DFT results

| Formula | Space group | Case | Method | Remark | Result |
|---|---|---|---|---|---|
| yuanjiangite (AuSn) | - | +1% uniaxial strain along [0001] | MS2 | - | density of states within about 0.2 eV of the Fermi level 0.331 states/eV per atom; mean Fermi velocity 11.51 10⁵ m/s; energy relative to the unstrained cell 1.291 meV/atom; uniaxial stress, positive in tension 1.447 GPa |
| rhombohedral MgGa2TiO6 | R3, rhombohedral | - | BEEF-vdW | - | formation energy -2.40 eV per atom |
| orthorhombic Sc3GeSe2 | Immm, orthorhombic | - | LDA | - | bulk modulus 93 GPa |
| rhombohedral Sc2InYN4 | R-3m, rhombohedral | - | GGA-PBEsol | - | formation energy -1.44 eV per atom |
| rhombohedral AlSe | R-3m, rhombohedral | - | rVV10 | - | volume 25.9 Å³ per atom |
| kesterite-type MgCu2SnSe4 | - | - | SevenNet-0 (machine-learned potential) | without LO-TO splitting | highest zone-center phonon frequency 256 cm⁻¹ |
| rhombohedral GaAlB3N5 | R3m, rhombohedral | - | r²SCAN | - | lattice constant a 2.807 Å; lattice constant c 34.53 Å; density 4.213 g/cm³; mean distance to the nearest neighbour 1.622 Å; shortest distance from Al to its first shell of neighbours 1.785 Å; longest distance from Al to its first shell of neighbours 1.875 Å |
| A15 W | - | -0.75% biaxial strain in the (001) plane | GGA-PBEsol | without LO-TO splitting | highest zone-center phonon frequency 264 cm⁻¹ |
| orthorhombic La4Au2Zn3Ag3 | Fmm2, orthorhombic | - | MACE-MPA-0 (machine-learned potential) | - | volume 24.2 Å³ per atom |
| trigonal ordered Cd0.75Hg0.25Se | P3m1, trigonal | - | PET-OMAD-S (machine-learned potential) | - | mean lattice thermal conductivity at 300 K 1.740 W/(m K); lattice thermal conductivity across the c axis at 300 K 1.893 W/(m K); lattice thermal conductivity along the c axis at 300 K 1.432 W/(m K); mean lattice thermal conductivity at 300 K with a single isotope of each element 1.756 W/(m K) |
| monoclinic ordered Mg0.6Hg0.4Se0.6Te0.4 | Cm, monoclinic | - | r²SCAN | without LO-TO splitting | highest zone-center phonon frequency 295 cm⁻¹ |
| cubic Sc4PSe3 | Pm-3m, cubic | +2% biaxial strain in the (111) plane | GGA-PBEsol | without LO-TO splitting | highest zone-center phonon frequency 283 cm⁻¹ |
| triclinic HfSnTe4 | P-1, triclinic | - | HSE12s | - | theoretical band gap 0.00 eV |
| orthorhombic ordered Hf0.75Zr0.25N | Pmm2, orthorhombic | - | rev-vdW-DF2 | - | density of states within about 0.2 eV of the Fermi level 0.264 states/eV per atom |
| LiCa4Ga3N6 | Im-3m | - | HSE06 | - | formation energy -0.27 eV per atom |
| monoclinic CrW2 | C2/m, monoclinic | - | PET-OMat-S (machine-learned potential) | - | shear modulus (Hill average) 121.2 GPa; Young's modulus (Hill average) 315.8 GPa; Poisson's ratio (Hill average) 0.302; longitudinal speed of sound in a polycrystal 5.215 km/s; transverse speed of sound in a polycrystal 2.775 km/s; elastic Debye temperature 376.4 K |